Computed values

At the r2SCAN meta-GGA level, Ta3WN2 (space group Imm2, no. 44) shows a density of states N(E) averaged over approximately EF ± 0.2 eV of 0.369 states/eV per atom.

At the AM05 level, Ni3Ir (space group Pmm2) shows a density of states N(E) averaged over approximately EF ± 0.2 eV of 1.744 states/eV per atom, an average vF of 1.799 10⁵ m/s, a spin polarization around the Fermi energy of -39.94 % and a maximum spin magnetic moment on a single atom of 0.682 μB.

According to rev-vdW-DF2, an isolated sheet of ordered SnCdS1.5Te0.5 has a density of states N(E) averaged over approximately EF ± 0.2 eV of 0.201 states/eV per atom.

At the GGA-PBEsol level, MoNbTiSi6 (space group P2, no. 3) (+1.5% equibiaxial strain in (001)) shows a density of states N(E) averaged over approximately EF ± 0.2 eV of 0.338 states/eV per atom, a total energy per atom referenced to zero strain of 8.356 meV atom⁻¹ and an average in-plane normal stress (+ tensile, − compressive) of 6.514 GPa.